Calculated properties

## t-ZrO$_{2}$, potassium interstitial ($\mathrm{K_{i}}$)
r²SCAN with HSE06 band edges results
remark: a lower state may be missing; the carriers may be the host's own; a further charge may be stable
maximum stable charge state, q$_{max}$: 1 e
lower end of the stable charge-state range: 0.00 e